Simulation summary

| Compound | Space group | Theory | Reflectivity at 450 nm [%] | Reflectivity at 550 nm [%] | Reflectivity at 633 nm [%] | Reflectivity at 650 nm [%] |
|---|---|---|---|---|---|---|
| Ir2GaAl | P4/mmm | r2SCAN | 41 | 43 | 47 | 47 |
| BaPdAlSi2 | I-4m2 | r2SCAN | 49 | 51 | 46 | 46 |
| Ba2Ir3CuSb4 | P-4m2 | r2SCAN | 34 | 42 | 47 | 49 |
| Cu2SnTe3 | Imm2 | r²SCAN+rVV10 | 39 | 35 | 31 | 31 |